Simulation summary

Task: estimate the PBEsol on r²SCAN+rVV10 geometries result for a shorted metal-ferroelectric-metal structure of Pca2_1 ZrO2(001) with Mo(110) as top and bottom electrodes (8 cation planes thick, bcc Mo strained to fit the film, abrupt single-domain model, polarization counted from cubic fluorite, with 1 O added for each outermost cation at its top interface, polarized away from the top interface) (remark: not checked against measurements).
Answer: out-of-plane electric field in the film (negative if it opposes the polarization) -1.3 MV/cm

Q: What does r2SCAN give for an interstitial Ir atom in a-SiOₓ (x = 1.5) (charge state +3, averaged over the lowest-energy site in each cell) (remark: this method missed its lab check; the glass is a bond-switching model)?
A: The distance from Ir to its nearest atom is 2.22 Å.

Q: What does HSE06 on r²SCAN geometries give for an O atom (bonded to 4 In; 3.99 Å from the defect) at an O vacancy (charge +2; the missing O was bonded to 4 In; nearest metals In at 2.4 Å, In at 2.4 Å, In at 2.5 Å, In at 2.6 Å and Zn at 3.7 Å) in In-Zn-O in the amorphous phase (In:Zn at. ratio 5:1) (remark: such values missed their lab check; a learned potential made the glass)?
A: The quadrupole coupling C_Q of ¹⁷O is 2.93 MHz.

Q: What does PBEsol give for polar orthorhombic (Pca21) HfO2 with Ce on 12.5% of the cation sites (clamped to the polar phase's (001) plane at 0% biaxial strain, in its own lowest orientation, one quasi-random Hf28Ce4O64 cell) (remark: not checked against measurements)?
A: The energy relative to the polar Pca21 film is 0.0 meV per formula unit.

Task: estimate the ωB97M-V/C-PCM//B3LYP-D4 with no outer waters result for the formation of [Al(C2H4NO2)3] and 2 H2O from [Al(C2H4NO2)2(H2O)2]⁺ and C2H4NO2⁻ in aqueous solution (ligand, in any protonation state: glycinate) (remark: the same calculation in ωB97M-V/SMD missed its lab check).
Answer: log10 of the binding constant at 25 °C 20.0

Q: What does rev-vdW-DF2 give for COOH adsorbed on Ru(0001) precovered with 4.9 C2H5 per nm² (1.02 nm² cell) (remark: the layer has a lower arrangement that the search missed; the search may have missed a lower arrangement of the layer)?
A: The net Bader charge on the adsorbate is -0.50 e, the work function change on adsorption is 0.21 eV and the highest harmonic wavenumber of the adsorbate is 3558 cm-1.

Q: What does r2SCAN give for an O atom (bonded to 3 In and 1 Ga; 2.99 Å from the defect) at an O vacancy holding one H (charge +1; as H on metal; the missing O was bonded to 2 In and 2 Ga; nearest metals Ga at 1.8 Å, In at 2.2 Å, Ga at 2.3 Å, In at 2.4 Å and Ga at 3.4 Å) in In-Ga-O in the amorphous phase (In:Ga at. ratio 2:1) (remark: not checked against measurements; a learned potential made the glass; the structure isn't a minimum in HSE06; without the cell's charged background, about 0.2 eV higher per unit of positive charge; with the core hole its sign may differ)?
A: The initial-state O 1s binding-energy shift (relative to its element's mean in the defect-free film) is 0.06 eV and the initial-state O 1s binding-energy shift (relative to the same atom without the defect) is 0.03 eV.

Task: estimate the HSE06 on r²SCAN geometries result for an H atom (neighbours Zn at 1.67 Å (which has 3 O), In at 1.97 Å (6 O); nearest O at 2.64 and 2.68 Å) at interstitial H (charge -1; as H on metal; nearest metals Zn at 1.7 Å, In at 2.0 Å, Zn at 2.8 Å, In at 3.3 Å and Zn at 3.4 Å) in amorphous In-Ga-Zn oxide (In:Ga:Zn = 1:1:4) (remark: such values missed their lab check, which had only other elements; a learned potential made the glass; usually not the lowest form at this charge).
Answer: quadrupole coupling C_Q of ²H 0.067 MHz and field-gradient asymmetry η 0.15